According to WC, Pb<sub>2</sub>Mg<sub>2</sub>S<sub>3</sub>Se (space group Pmm2) has a ΔH<sub>f</sub> of -0.85 eV atom⁻¹.
According to rSCAN, Al<sub>5</sub>P<sub>3</sub>Se<sub>3</sub> (space group Pmm2) (remark: doubtful: it includes the strain energy of another functional's geometry) has a ΔH<sub>f</sub> of -0.87 eV atom⁻¹.
According to SG4, InAl<sub>3</sub>P<sub>2</sub>Sb<sub>2</sub> (space group C2) has a ΔH<sub>f</sub> of -0.19 eV atom⁻¹.
At the rVV10 level, Ge<sub>3</sub>SSe<sub>5</sub> (space group P3m1) shows a ΔH<sub>f</sub> of -0.11 eV atom⁻¹.